First-principles data

At the r²SCAN level, ordered Hg0.5Zn0.5Se0.5S0.5 [R3m, no. 160] shows a maximum directional lattice thermal conductivity at room temperature from the Boltzmann transport equation with r2SCAN of 2.34 W/(m K).
At the r²SCAN level, KZnScTe3 [Cmcm, no. 63] shows a maximum directional lattice thermal conductivity at room temperature from the Boltzmann transport equation with r2SCAN of 2.25 W/(m K).